According to transition-state theory with Eckart tunneling on ωB97M-V//ωB97X-D3(BJ), the gas-phase silylation Mo((CH3)3CN)2Cl2 + Si2H6 → Mo((CH3)3CN)2(SiH3)Cl + SiH3Cl (remark: not checked against measurements) has a log10 of the rate constant in cm³ molecule⁻¹ s⁻¹ (100 °C, high-pressure limit) of -32.7, a log10 of the rate constant in cm³ molecule⁻¹ s⁻¹ (200 °C, high-pressure limit) of -29.2, a log10 of the rate constant in cm³ molecule⁻¹ s⁻¹ (300 °C, high-pressure limit) of -26.8 and a log10 of the rate constant in cm³ molecule⁻¹ s⁻¹ (400 °C, high-pressure limit) of -25.1.

According to r2SCAN + T-matrix and Boltzmann transport, In-site La in c-In<sub>2</sub>O<sub>3</sub> (C2-symmetric In site, charge +2, no free-carrier scattering, 1e20 defects/cm³) (remark: this method missed its lab check on dopants that give free carriers; the defect's scattering is probably a little low; rough, as an atom is too loosely held to be harmonic) has a reduction of the lattice thermal conductivity at 300 K of 46 % and an added thermal resistivity at 300 K of 63 m K/kW.

At the optB88-vdW//rev-vdW-DF2 level, the reaction Zr(CH3CH(CH2)CH3)Cl3* + H* → ZrCl3* + CH3CH(CH3)CH3* on Al-terminated D023-ZrAl3(110) (remark: the same calculation in rev-vdW-DF2 missed its lab check) shows an activation barrier from the separately adsorbed reactants of 0.77 eV.

According to r2SCAN+rVV10, the band of the Ge-H stretch of GeH bonded to three Ge (one mode per cell) beside the reacting site before the step SiH2Cl2(g) → SiHCl2* + H* (at two bonded surface atoms (bare Ge and bare Ge)) on (110)-oriented germanium with hydrogen surface termination outside the reaction site (1.4 nm² cell) has a harmonic wavenumber of 2020 cm-1, an anharmonic wavenumber (Morse estimate) of 1939 cm-1 and a harmonic wavenumber with D in place of H of 1438 cm-1.

According to LDA, polar o-HfO<sub>2</sub> co-doped on the cation sublattice with Y (9.38%) and V (9.38%) (stress-free, one quasi-random Hf26Y3V3O64 cell, single domain, axis 1 the long one and 3 along the polarization as counted from fluorite) (remark: not checked against measurements; uncertain, as one strain is very soft) has a piezoelectric constant d33 of -3.8 pm/V, a piezoelectric constant d31 of -2.0 pm/V, a piezoelectric constant d32 of -0.9 pm/V, a piezoelectric constant d15 of -12.8 pm/V and a piezoelectric constant d24 of 7.2 pm/V.

At the HSE06 level, a near-interface V_Ga at Al<sub>2</sub>SiO<sub>5</sub>/GaN(0001) (1.5 Å into the GaN from interface 2, the N face, (000-1), of GaN against Al2SiO5, at a site bonded to 4 N, Fermi level at the VBM of GaN, against α-Ga) (remark: one site in one model; not converged with the cell's size; a hybrid's energy for a metal is a doubtful reference; not checked against measurements) shows a formation energy (charge -3) of 13.60 eV.

At the level of a mean-field microkinetic model on rev-vdW-DF2 (worse than guessing on published processes), thermal ALD of NiSi2 on Si-terminated NiSi2(111) from Ni(EtCp)2, then SiH2Cl2 (doses: 10 Pa for 2 s then 100 Pa for 10 s, with 5 s purges) (remark: this model missed its lab check; growth from the precursor alone may be false; the model has no sink for the precursor's carbon, so any that stays limits growth; saturation is unsure, as dense layers rebuild the surface; unlimited, CVD-like growth from an endless supply of gas, off the film's composition) shows a net Ni growth per cycle (200 °C) of 2.0 atoms/nm², a net Si growth per cycle (200 °C) of 0.0070 atoms/nm², a net Ni growth per cycle (400 °C) of 750 atoms/nm² and a net Si growth per cycle (400 °C) of 3.1 atoms/nm².

At the r²SCAN level, Na+Al co-substituted ZnO in the zinc blende structure (cation site fractions: Na 8.33%, Al 8.33%) (stress-free, one quasi-random Zn40Na4Al4O48 cell) (remark: the same calculation in HSE06 missed its lab check) shows a computed band gap (counting any defect levels) of 1.16 eV.

At the HSE06 on r2SCAN geometries level, an O atom (bonded to 1 In, 1 Ga and 2 Zn at 2.00 to 2.15 Å) in amorphous In-Ga-Zn oxide (In:Ga:Zn = 1:1:4) (defect-free, quenched sample 6) (remark: such values missed their lab check; a learned potential made the glass) shows a quadrupole coupling C_Q of ¹⁷O of 2.36 MHz.

According to RPBE on r2SCAN+rVV10 geometries, a shorted capacitor of wurtzite Al0.67Sc0.33N (0001) on Al(111) and under Ru(0001) (8 cation planes thick, ordered alloy with zigzag chains of the rarer cation, fcc Al and hcp Ru strained to fit the film, abrupt single-domain model, polarized toward the top interface) (remark: the same calculation in HSE06 missed its lab check; an electrode reconstructed) has an electron barrier (interface that the polarization points away from) of 0.97 eV, an electron barrier (interface that the polarization points toward) of 1.65 eV, a hole barrier (interface that the polarization points away from) of 2.13 eV and a hole barrier (interface that the polarization points toward) of 1.45 eV.

At the PBEsol on HSE06 geometries level, a S–N defect pair (S<sub>O</sub>–N<sub>O</sub>) in ZnO (charge +2, spin 1/2, about C1 symmetry) shows a net spin on all the N atoms of 0.33 electrons, a net spin on all the O atoms of 0.19 electrons, a net spin on all the S atoms of 0.30 electrons and a net spin on all the Zn atoms of 0.17 electrons.

At the r²SCAN level, an oxygen vacancy near the a-Al<sub>2</sub>O<sub>3</sub>/β-Ga<sub>2</sub>O<sub>3</sub>(-201) interface (1.4 Å into the amorphous Al2O3 from interface 1) (remark: one site in one model; a lower structure may be missing; the same calculation in HSE06 missed its lab check) shows a transition level above valence band of β-Ga2O3 (+2/0) of 2.95 eV.

According to r2SCAN+rVV10, a shorted thin-film capacitor of wurtzite-structured Ga<sub>0.67</sub>Sc<sub>0.33</sub>N(0001) with N-terminated VN(111) as top and bottom electrodes (8 cation planes thick, ordered alloy with zigzag chains of the rarer cation, rock-salt VN strained to fit the film, abrupt single-domain model, planes counted from the interface that the polarization points away from) (remark: not checked against measurements; an electrode reconstructed) has a mean cation Bader charge in cation plane 7 of 1.70 e and a mean cation Bader charge in cation plane 8 of 1.72 e.

According to r2SCAN on r2SCAN+rVV10 geometries, a surface W atom (bonded to 10 W, and to N of the adsorbate; 0.1 Å above the adsorbate-free surface's top heavy atom) beside intact adsorbed BuNH2 on bare W(110) slab (coverage 0.88 per nm²) has a Bader charge of W (ground state) of 0.24 e and a Bader charge of W (with the core hole, counting its charge) of -0.34 e.

At the RPBE//rev-vdW-DF2 level, the bond-breaking step that turns adsorbed SiH<sub>2</sub>I<sub>2</sub> into adsorbed SiH<sub>2</sub>I plus iodine adatom on Si/Ti-terminated Ti<sub>5</sub>Si<sub>3</sub>(0001) (remark: the program warned about an electronic state; it probably has a faster way to split) shows an energy of the transition state relative to the gas-phase reactant of -1.62 eV.

At the r2SCAN ΔSCF on r2SCAN+rVV10 geometries level, a C atom (in a molecule with no bond to the surface; bonded to 3 H and C) of intact adsorbed BuNH2 on trimethylsilylated α-cristobalite SiO<sub>2</sub>(101) (2.4 OSiMe3/nm², 2.4 OH/nm²) (coverage 0.61 per nm²) (remark: its lab check passed, but had no case like this; one of several forms of this termination) shows a core-level C 1s binding energy (from the vacuum level of the adsorbate-free surface, calibrated to one measured line) of 290.06 eV.

At the ωB97M-V/SMD//B3LYP-D4 level, the first activated complex in the rupture of the Si-O bond of the SiO<sub>2</sub> model cluster Si(OH)<sub>3</sub>-OSi(OH)<sub>2</sub>F by the F⁻ anion in aqueous medium (3 further explicit waters, etchant at 1 mol/L, associative path; at this point: Si-F forms) shows a Si-O Wiberg bond order (bond to the leaving group) of 0.64, an intrinsic atomic orbital charge on the central Si of 1.92 e, an intrinsic atomic orbital charge on the leaving O of -1.03 e and a Si-F Wiberg bond order (forming bond) of 0.20.

According to r²SCAN, Ca at the Cu(111)/Ru(0001) coincidence interface (most stable site, one solute atom per 0.72 nm², matched at 13:12 surface cells, rotated by 16.1°, Ru strained by -2.7% and -2.7%) (remark: an idealized interface, with no sites tried inside the Ru) has a shortest Ca-Ru distance from the solute of 2.49 Å, a shortest Ca-Cu distance from the solute of 2.67 Å, a Bader charge of the Ca solute of 1.19 e and a Voronoi volume of the Ca solute of 14.5 Å³.

According to rev-vdW-DF2, an ordered monolayer of the amine C10H6F17N (R-NH2 → RNH2*, R = 1H,1H,2H,2H-perfluorodecyl) on adsorbate-free Pd(111) surface (2.54 molecules per nm², 1 per cell) (remark: this kind of calculation missed its lab check; r2SCAN+rVV10's magnetism here may be an artefact; such changes were mostly too negative) has a change in work function on coating of -1.31 eV.

At the level of a mean-field microkinetic model on RPBE//rev-vdW-DF2 (worse than guessing on published processes), Si-terminated C49-TiSi<sub>2</sub>(021) (axes a < c < b) under thermal ALD of TiSi<sub>2</sub> with TiBr<sub>4</sub>, Si<sub>2</sub>Cl<sub>6</sub> and H<sub>2</sub> pulses in that sequence (doses: 10 Pa for 2 s then 100 Pa for 10 s then 100 Pa for 10 s, with 5 s purges) (remark: this model missed its lab check; no growth of TiSi2; that may be false, as this functional puts deposition too far uphill) shows a net Si growth per cycle (400 °C) of 0.00 atoms/nm² and a net Ti growth per cycle (400 °C) of 0.00 atoms/nm².

According to r²SCAN, an O atom (bonded to 4 Zn; 3.39 Å from the defect) at an O vacancy holding one H (charge -1; as H on metal; the missing O was bonded to 4 Zn; nearest metals Zn at 1.7 Å, Zn at 2.0 Å, Zn at 2.3 Å, Zn at 2.7 Å and Zn at 3.3 Å) in amorphous oxide of Ga and Zn in the atomic ratio 1:2 (remark: such values missed their lab check; a learned potential made the glass; it may ionize in a larger cell; metals trap two of the electrons, and in HSE06 such forms are almost never as stable as charge +1; includes a lasting rearrangement of the glass) has a quadrupole coupling C_Q of ¹⁷O of -2.52 MHz and a field-gradient asymmetry η of 0.55.

At the DD-r2SCAN + one-dimensional multiphonon theory with HSE06 coupling level, Zn-site Ge in zinc-blende ZnS (space group F-43m) (net spin 1 μB at charge +1 and 0 μB at charge 0) (remark: from an extrapolated curve; other routes probably dominate; such values missed their lab check badly, and real capture can be far faster) shows a direct multiphonon capture cross-section at 300 K (electron capture at charge +1) of 3.7e-20 cm².

According to HSE06 (partly with r2SCAN force constants) + T-matrix and Boltzmann transport, La on Ga's site in ZnInGaO4 (space group R3m) (ordered model, neutral, 1e20 defects/cm³, 300 K, relaxation-time approximation) (remark: the same calculation in r2SCAN missed its lab check; the real, disordered material conducts heat much less well) has a phonon mean free path (below which 50% of the heat is carried) of 200 nm.

According to LAK on r2SCAN geometries, an O atom (bonded to 2 In and 1 Zn; 3.74 Å from the defect) at an O vacancy (charge +2; the missing O was bonded to 1 In and 3 Zn; nearest metals Zn at 1.8 Å, Zn at 2.0 Å, In at 2.7 Å, Zn at 2.7 Å and In at 3.3 Å) in amorphous In-Zn oxide (In:Zn = 2:1) (remark: such values missed their lab check; a learned potential made the glass; the sign means little, as η is near 1) has a quadrupole coupling C_Q of ¹⁷O of -4.14 MHz.

At the HSE06 on r2SCAN geometries level, an O atom (bonded to 3 In and 1 Ga at 1.93 to 2.33 Å) in amorphous oxide of In and Ga in the atomic ratio 1:2 (defect-free, quenched sample 7) (remark: such values missed their lab check; a learned potential made the glass) shows a quadrupole coupling C_Q of ¹⁷O of 2.23 MHz.

At the r2SCAN+rVV10//rev-vdW-DF2 level, the reaction Al(CH3)* → Al* + CH3* on Al/Cu-terminated θ-CuAl2(101) (remark: the same calculation in rev-vdW-DF2 missed its lab check) shows an activation barrier from the adsorbed reactant of 0.90 eV.

According to HSE06 ΔSCF on r2SCAN geometries, the metal atom (of those within 4 Å) whose 1s level changes most at an O vacancy (charge +2) in amorphous oxide of In and Ga in the atomic ratio 2:1 (remark: not checked against measurements; a learned potential made the glass; some sites include a lasting rearrangement of the glass) has a scatter (1σ) of the core-level In 3d binding-energy shift (over 21 sites where that is In) of 0.38 eV.

According to r2SCAN+rVV10, the reaction Si-O + NH3 → Si-NH2 + H-O of one molecule with one Si-O bond in non-crystalline ZrSiO<sub>4</sub> (at one 1.64 Å bond picked as typical, with the attacked Si bonded to 4 O, and the leaving O to 2 Si at an angle of 120° to the bond, at the transition state) (remark: a learned potential made the glass; other bonds change too; the highest of 2 saddles) has an imaginary wavenumber with the rest of the glass held still of 307 cm-1, a distance from the attacked Si to the leaving O of 1.87 Å, a distance from the attacked Si to the molecule's N of 1.81 Å, a distance from the molecule's N to the transferred H of 1.74 Å and a distance from the leaving O to the transferred H of 1.03 Å.

According to r2SCAN-D4/SMD//B3LYP-D4, wet-etch cleavage of the Si-C bond of Si(OH)<sub>3</sub>-CF<sub>3</sub> by HF in water (cluster stand-in for an as-deposited or plasma-exposed low-k film) (3 further explicit waters, etchant at 1 mol/L, associative path) (remark: this method missed its lab check) has a Gibbs energy of the reactant complex relative to the separated reactants (25 °C) of 10.8 kJ/mol, a Gibbs energy of the first transition state relative to the separated reactants (Si-F forms and 2 H transfers, 25 °C) of 25.7 kJ/mol, a Gibbs energy of the intermediate relative to the separated reactants (adduct, 25 °C) of -4.5 kJ/mol, a Gibbs energy of the second transition state relative to the separated reactants (Si-C breaks and 3 H transfers, 25 °C) of 74.3 kJ/mol and a Gibbs energy of the product complex relative to the separated reactants (25 °C) of -126.4 kJ/mol.

According to r²SCAN, an O atom (bonded to 4 Zn; 3.31 Å from the defect) at interstitial H (charge -1; as H on metal; nearest metals Zn at 1.6 Å, Zn at 1.7 Å, Zn at 2.7 Å, In at 2.9 Å and Zn at 3.2 Å) in amorphous oxide of In and Zn in the atomic ratio 1:3 (remark: not checked against measurements; a learned potential made the glass; usually not the lowest form at this charge; includes a lasting rearrangement of the glass; without the cell's charged background, about 0.2 eV higher per unit of positive charge; with the core hole its sign may differ) has an initial-state O 1s binding-energy shift (relative to its element's mean in the defect-free film) of -0.28 eV and an initial-state O 1s binding-energy shift (relative to the same atom without the defect) of -0.04 eV.

At the ωB97M-V/SMD//B3LYP-D4 level, the aqueous cleavage of the Si-O bond of Si(CH=CH2)(CH3)2-OSiH3 (a cluster model of a silylated oxide or low-k film) by OH⁻ (3 further explicit waters, etchant at 1 mol/L, associative path) (remark: this method missed its lab check) shows an electronic energy of the reactant complex relative to the separated reactants of -30.0 kJ/mol, an electronic energy of the first transition state relative to the separated reactants (Si-O forms) of -5.0 kJ/mol, an electronic energy of the intermediate relative to the separated reactants (adduct) of -22.0 kJ/mol, an electronic energy of the second transition state relative to the separated reactants (Si-O breaks) of -15.5 kJ/mol and an electronic energy of the product complex relative to the separated reactants of -69.3 kJ/mol.

According to HSE06 (partly with r2SCAN force constants) + T-matrix, I on C's site in 3C-SiC (space group F-43m) (charge +1) (remark: not checked against measurements; the defect's scattering is probably a little low; a charged defect's resonance can depend on the cell's size; from a small supercell, whose images affect the defect strongly) has a lowest resonant phonon-scattering frequency (sharp or broad, from the scattering phase shifts) of 3.4 THz.